{"compound": "ligand redistribution HfI₄(g) + SiCl₄(g) → HfClI₃(g) + SiCl₃I(g)", "method": "transition-state theory with Eckart tunneling on PBE0-D3(BJ)//ωB97X-D3(BJ)", "remark": "not checked against measurements", "log10 of the rate constant in cm³ molecule⁻¹ s⁻¹ (100 °C, high-pressure limit)": -28.0, "log10 of the rate constant in cm³ molecule⁻¹ s⁻¹ (200 °C, high-pressure limit)": -25.2, "log10 of the rate constant in cm³ molecule⁻¹ s⁻¹ (300 °C, high-pressure limit)": -23.3, "log10 of the rate constant in cm³ molecule⁻¹ s⁻¹ (400 °C, high-pressure limit)": -22.0}
{"compound": "amorphous Si₂N₂O terminated with 1.7 NH₂, 3.4 OH and 3.4 NH groups per nm²", "system": "etch step (*N)(*O)2Si(NH2) + HF(g) → (*O)2SiF(NH2) + *NH (HF breaking the Si-N back bond, with a neighbouring group of the surface as the proton's relay), at the Si that starts bonded to O at 1.63, O at 1.64, N at 1.71 and N at 1.72 Å, whose 1.72 Å bond breaks, 1.18 nm² cell", "method": "HSE06-D3(BJ)//r2SCAN+rVV10", "remark": "not checked against measurements; one patch of a glass that a learned potential made; one site of one small amorphous model; the surface is metastable, as it has a lower form", "adsorption energy before reaction (negative if bound) [eV]": -0.92, "reaction energy (from the separated reactants to the product, at the best site found) [eV]": -0.52}
{"compound": "interstitial H near the interface of pseudomorphic Ge on Si(001)", "system": "7.3 Å into the Ge from interface 1, bonded to 2 Ge at charge +1, bonded to 1 Ge at charge -1", "method": "HISS", "remark": "one site in one model; a metastable level in HSE06; a charge may be bound only by the small cell; the same calculation in HSE06 missed its lab check", "transition level above valence band of Ge (+1/0) [eV]": 0.45}
{"compound": "wurtzite AlN", "space_group": "P63mc", "system": "Zn on Al's site next to Zr on Al's site, charge +1, spin 1/2, about Cs symmetry, nucleus: N with 4 Al at 1.89 Å, 2.92 Å from the atom with the most spin, mean of 2 alike", "method": "r2SCAN on HSE06 geometries", "remark": "in a test radical the isotropic part was over 25% off the all-electron value", "isotropic ¹⁴N hyperfine coupling a [MHz]": 3.53, "axial ¹⁴N hyperfine coupling b (A∥ = a + 2b) [MHz]": 2.74}
{"compound": "bare Ta(110) surface", "system": "surface Ta atom (bonded to 10 Ta, and to Cl of the adsorbate; level with the adsorbate-free surface's top heavy atom; one of 4 alike) beside the adsorbed product of the step HfCl4 → HfCl3* + Cl*, coverage 0.81 per nm²", "method": "r2SCAN+rVV10", "remark": "the product may have lower forms", "shortest bond length Ta-Ta [Å]": 2.72, "longest bond length Ta-Ta [Å]": 3.49, "bond length Ta-Cl (to the adsorbate) [Å]": 2.52}
{"compound": "a-InGaO (In:Ga = 3:1)", "system": "O atom (neighbours In at 2.07 Å (which has 6 O), In at 2.14 Å (6 O), In at 2.15 Å (5 O), In at 2.61 Å (7 O); 2.58 Å from the defect) at interstitial H (charge -1; as H on metal; nearest metals In at 1.9 Å, In at 1.9 Å, In at 2.4 Å, In at 3.1 Å and In at 3.2 Å)", "method": "HSE06 on r2SCAN geometries", "remark": "such values missed their lab check; a learned potential made the glass; usually not the lowest form at this charge", "quadrupole coupling C_Q of ¹⁷O [MHz]": 2.13, "field-gradient asymmetry η": 0.37}
{"compound": "β-Si3N4(0001) with 6.0 Si-H and 6.0 NH per nm²", "system": "O atom (in OH; bonded to H, and to Si of the surface; donating an H bond to N) of reacted O3 (split into OH (with H from the slab, on Si), O (on Si) and O (on N)), coverage 0.67 per nm²", "method": "PBEsol ΔSCF on r2SCAN+rVV10 geometries", "remark": "not checked against measurements; other products may be lower", "core-level O 1s binding-energy shift (relative to O bonded to O in gaseous O3) [eV]": -5.27}
{"compound": "HfZrO4", "space_group": "Pc", "system": "Ga on Hf's site next to La on Zr's site, polar orthorhombic phase, Hf and Zr in alternate (001) planes, charge -1, spin 1/2, about C1 symmetry, nucleus: O with 1 Hf at 2.12 Å, 1 O at 2.13 Å and 2 Zr at 2.15 to 2.19 Å, with the most spin", "method": "DFT-HSE06", "remark": "this charge is never the stable one", "net p spin on the atom (in its PAW sphere) [electrons]": 0.437}